compound & space group & case & method & remark & result & measured \\
\hline
KPdH & Cmcm & (100) surface, 8.2 Å film & DFT (LDA) & - & electron affinity 3.08 eV & - \\
TiHf2S4Se2 & - & ultrathin sheet & DFT-HSE06 & - & computed widest gap near the Fermi level 1.117 eV; computed gap between filled and empty levels 1.117 eV & - \\
ZnAs2 & P21/c & Ni incorporated on the Zn sublattice (site 1 of 2), sublattice concentration 1/8 & TASK & doubtful: the moment doesn't fit the electron count, so bands are partly filled on this k-mesh & computed gap between filled and empty levels 0.000 eV & - \\
PbPd2Sc2 & P4/mbm & - & DFT-r2SCAN & - & formation energy -0.83 eV per atom & - \\
In4Pd3Pt & R3 & - & HSE12 & - & density of states within about 0.4 eV of the Fermi level 0.227 states/eV per atom & - \\
B-V2O5 & - & Ag incorporated on the vanadium sublattice, sublattice concentration 1/8 & DFT-HSE06 & doubtful & computed widest gap near the Fermi level 1.141 eV & undoped V2O5 (Pmmn): band gap = 2.23 eV \\
Mo5Ta3 & I4/mmm & - & mBEEF & doubtful: it includes the strain energy of another functional's geometry & formation energy -0.16 eV per atom & - \\
(101)-oriented RhNb5Ta4 surface & P4/mmm & film thickness 9.6 Å & DFT-r2SCAN & - & surface energy 2.70 J/m² & - \\